Calculated properties

Calculations on GaNi₉Co₂ (space group No. 123) with r2SCAN yield an energy of formation of -0.08 eV/atom.

Calculations on RbNiInBr6 (space group P312) with r2SCAN+U+rVV10 yield an electron density of states mass of 12 m_e, an effective density of conduction states at 300 K of 1e+21 per cm³, a distance to the next conduction band of its spin of 0.00 eV, a distance to the conduction bottom of the other spin of 0.31 eV, a hole mass of 3.7 m_e and a hole density of states mass of 7.8 m_e.